Pb₂Cd₂S₃Te (space group Pm), +4.5% uniaxial strain parallel to [010] | HSE06 | computed minimum direct band gap 2.222 eV | strain energy 6.637 meV atom⁻¹ | applied uniaxial stress (σ > 0 for tension) 1.470 GPa
Pb₃ZnS₂Se₂ (space group R3m) | revM11 | computed minimum direct band gap 5.635 eV
Au₂Al₂S₃Se (space group C2), constrained to the Ag₂Al₂S₃Se lattice | r2SCAN | computed minimum direct band gap 2.622 eV
N2H8AtCl (space group F-43m) | r2SCAN+D3(BJ) | computed minimum direct band gap 4.201 eV